Computed values

Calculations on an O atom (neighbours Ga at 1.85 Å (which has 3 O), Ga at 1.93 Å (4 O), Ga at 2.04 Å (5 O); 2.67 Å from the defect) at an O vacancy (charge +1; the missing O was bonded to 3 Ga; nearest metals Ga at 1.7 Å, Ga at 1.8 Å, Ga at 2.3 Å, Ga at 2.7 Å and Ga at 3.4 Å) in amorphous In-Ga-O with In:Ga = 1:5 with LAK on r2SCAN geometries (remark: a learned potential made the glass; the structure isn't a minimum in HSE06; this form is never the stable one in HSE06) yield a net s spin on the atom (in its PAW sphere) of 0.007 electrons and a net p spin on the atom (in its PAW sphere) of 0.085 electrons. With PBE0-D3(BJ)//ωB97X-D3(BJ), we obtain for the dissociation of HfF3(NH2) into HfF2(NH2) and F in the gas phase (remark: not checked against measurements) a bond dissociation energy at 0 K of 6.74 eV. With r2SCAN+rVV10, we obtain for a free-standing (100) film of 6 cation layers cut from rutile (P42/mnm) SnO2 (at +2% biaxial strain, bare) (remark: not checked against measurements) a spacing between cation layers 1 and 2 (counted from the surface, mean of both faces) of 2.353 Å, a spacing between cation layers 2 and 3 (counted from the surface, mean of both faces) of 2.315 Å and a spacing between cation layers 3 and 4 (counted from the surface, mean of both faces) of 2.317 Å. Calculations on an O atom (in a molecule with no bond to the surface; bonded to H and C; accepting an H bond from O, donating an H bond to O) of intact adsorbed iPrOH on Si(100)-(2×1), with one OH and one H on each dimer, and every OH on the same side of the row (coverage 0.85 per nm²) with PBEsol ΔSCF on r2SCAN+rVV10 geometries yield a core-level O 1s binding energy (from the vacuum level of the adsorbate-free surface, calibrated to one measured line) of 537.03 eV. With TASK, we obtain for O-deficient site (V_O) with added N close to the a-Al2O3/a-InGaZnO4 interface (a-Al2O3 side of interface 2, d = 0.4 Å) (remark: one site in one model; includes a wider rearrangement of the stack; the same calculation in HSE06 missed its lab check) a transition level above valence band of amorphous InGaZnO4 (+2/-1) of 0.88 eV. Calculations on an O atom (bonded to 2 In and 1 Zn; 3.94 Å from the defect) at an O vacancy (charge +2; the missing O was bonded to 4 In; nearest metals In at 2.1 Å, In at 2.2 Å, In at 2.4 Å, In at 2.8 Å and Zn at 3.0 Å) in amorphous In-Zn-O with In:Zn = 1:2 with LAK on r2SCAN geometries (remark: such values missed their lab check; a learned potential made the glass; includes a lasting rearrangement of the glass) yield a quadrupole coupling C_Q of ¹⁷O of 4.27 MHz. Calculations on the potassium–chromium neutral-atom pair in isolation (spin treatment: unrestricted, state: lowest found) with scalar-relativistic r2SCAN yield an expectation value of S² (0.2 Å apart) of 0.75, an expectation value of S² (0.25 Å apart) of 0.78, an expectation value of S² (0.3 Å apart) of 0.77, an expectation value of S² (0.35 Å apart) of 0.83, an expectation value of S² (0.4 Å apart) of 0.75 and an expectation value of S² (0.45 Å apart) of 0.75. With PBEsol (partly with r2SCAN force constants) + T-matrix and Boltzmann transport, we obtain for As on Ga's site in wurtzite GaN in P63mc (charge +2, no free-carrier scattering, averaged over directions) (remark: the same calculation in r2SCAN missed its lab check on dopants that give free carriers; the defect's scattering is probably a little low) a threshold defect concentration (lowering the lattice thermal conductivity at 300 K by 10%) of 2.5e+19 cm⁻³ and a threshold defect concentration (lowering the lattice thermal conductivity at 300 K by 50%) of 5.8e+20 cm⁻³. Calculations on an adlayer of SiCl on Si-terminated MnP-type RhSi(011) (axes b < a < c) (1.58 nm² cell) with optB88-vdW//rev-vdW-DF2 (remark: not checked against measurements; at best metastable in rev-vdW-DF2; lies above a mixture of thinner and denser layers in rev-vdW-DF2) yield a mean formation energy per adsorbate (8.2 per nm², against SiH4(g), HCl(g) and H2(g)) of -1.43 eV and a mean formation energy per adsorbate (8.8 per nm², against SiH4(g), HCl(g) and H2(g)) of -1.35 eV. With r2SCAN+rVV10, we obtain for a substrate-free HfO2 film 3 cation layers thick, cut parallel to the (100) plane of the monoclinic P21/c crystal (no adsorbates) (remark: not checked against measurements; it may have no barrier to the lower form; only metastable; the k-mesh can miss a band edge) an ionisation energy (face with the higher vacuum level) of 6.81 eV, an ionisation energy (face with the lower vacuum level) of 5.67 eV, an electron affinity (face with the higher vacuum level) of 3.69 eV, an electron affinity (face with the lower vacuum level) of 2.55 eV and a calculated band gap (counting any surface states) of 3.12 eV. With transition-state theory on optB88-vdW//r2SCAN+rVV10, we obtain for the reaction O-[C5H13O2Si]* + MoO2Cl2 → O-MoOCl2(O[C5H13O2Si])* at a full inhibitor layer of trimethoxy(propyl)silane (bound by Si(nPr)(OMe)3 + H* → SiC5H13O2* + CH4O; 2.8 per nm²), less one molecule per cell, on a-SiO2 (4.1 OH/nm²) (1.45 nm² periodic slab, gas held at 10 Pa) (remark: not checked against measurements; from a constrained structure, not a true saddle; one patch of a glass that a learned potential made; the product can fall back, so it assumes a further step that takes 1 s; the slab has a lower form; the true top may be higher; with estimated vibrations) a log10 of the net rate per site in s⁻¹, ignoring competing reactions (250 °C) of -10.5, a log10 of the net rate per site in s⁻¹, ignoring competing reactions (400 °C) of -11.2 and a log10 of the net rate per site in s⁻¹, ignoring competing reactions (550 °C) of -11.6. With ωB97M-V//ωB97X-D3(BJ), we obtain for gaseous Y(vinyl)Cl (name: chloro(vinyl)yttrium) (remark: not checked against measurements) an adiabatic ionization energy of 5.91 eV.